Ni_Cd in monteponite (CdO) (1 in 16) was studied in r2SCAN, where its unit-cell parameter a equals 4.677 Å, its mean dopant–neighbour distance over the 6 closest atoms equals 2.196 Å and its relative change in mean atomic volume equals -1.838 %.
Within PET-OMat-S+D3(BJ) (machine-learned potential), TiCdBaSe₄ (space group No. 11) is found to have an E_form of -1.12 eV/atom.
A sheet of Sb2SeTe2 (space group P-1) (1 layer) was studied in r²SCAN+D3(BJ), where its cleaving energy equals 0.32 J m-2.
Within LDA, Sb substituting for Te in Ga2S2Te (space group I41md) (1 in 8) (remark: doubtful: it includes the strain energy of another functional's geometry) is found to have a ΔE_sub of 1.29 eV.
Within r2SCAN, a neutral Hf-on-W antisite in HfTa2WSi2 (space group Fmm2) (36-atom cell) is found to have an average nearest-neighbor outward relaxation at the defect site of 0.017 Å and a maximum atomic displacement in the host lattice of 0.087 Å.
Within Hartree-Fock, Cu_Mn (next to 3 Br and 3 Cl) in ordered MnClBr₀.₅I₀.₅ (space group No. 8) (1 in 8) is found to have a cell spin magnetic moment of 4 Bohr magnetons and a maximum local spin moment of 4.791 Bohr magnetons.
Within r²SCAN+SOC, neutral Ir_Au in Au₂IrSc (space group No. 123) (32-atom cell) is found to have a mean density of states in a window of roughly ±0.4 eV centred on E_F of 0.292 states/eV per atom.
The (11-20) surface of ZrTaCSn (space group P-3m1) (8.2 Å film) was studied in r²SCAN+D3(BJ), where its surface energy equals 2.33 J m-2.
Within r²SCAN+rVV10, a (101̄1)-oriented surface of ω-Ti (15.9 Å film) is found to have a mean density of states in a window of roughly ±0.2 eV centred on E_F of 1.126 states/eV per atom.
Cd2SeS (space group P-4m2) was studied in r2SCAN, where its mixing enthalpy with respect to F4̄3m CdS and F4̄3m CdSe equals 5.623 meV atom⁻¹.
Within optB88-vdW, Sn_Ta in TaS₂ (space group No. 166) (1 in 8) is found to have a mean density of states in a window of roughly ±0.4 eV centred on E_F of 0.473 states/eV per atom.
Within BEEF-vdW, a (101)-oriented surface of SnScY (space group No. 129) (7.7 Å film) (remark: doubtful: it includes the strain energy of another functional's geometry) is found to have a surface energy of 1.36 J m-2.
BiNb₂K₃O₉ (space group No. 164) was studied in vdW-DF-cx, where its computed largest energy gap near the Fermi level equals 1.052 eV and its computed occupied-unoccupied gap equals 1.052 eV.
A (101̄0)-oriented surface of AgCo₂ (space group No. 164) (4.5 Å film) was studied in r2SCAN, where its work function Φ equals 4.63 eV.
ZrSn3O8 (space group Immm) was studied in HSE06, where its electron effective mass equals 0.30 m_e.
AuK₂Br₅ (space group No. 12) was studied in PBEsol, where its E_form equals -1.10 eV/atom.